a free-standing (101) film of 5 cation layers cut from tetragonal (P42/nmc) HfO2, indexed on a 3.6 × 3.6 × 5.2 Å cell, with 2 H2O taken up on each face per 45 Å² cell; r²SCAN+rVV10 (remark: not checked against measurements); parent bulk phase energy with the monoclinic (P21/c) bulk set to zero 127.8 meV per cation
substrate-free Hf0.5Zr0.5O2 film with a thickness of 3 cation layers, cut parallel to the (110) plane of the polar Pca21 crystal, polar axis: c, ordering: alternate Hf and Zr planes, adsorbates: none; HSE06 on r²SCAN+rVV10 geometries (remark: not checked against measurements); parent bulk phase energy with the monoclinic (P21/c) bulk set to zero 67.1 meV per cation
substrate-free ZrO2 film with a thickness of 5 cation layers, cut parallel to the (111) plane of the polar Pca21 crystal, polar axis along c, 2 O replaced by NH on each surface per 46 Å² cell; LDA on r²SCAN+rVV10 geometries (remark: not checked against measurements); parent bulk phase energy with the monoclinic (P21/c) bulk set to zero 40.1 meV per cation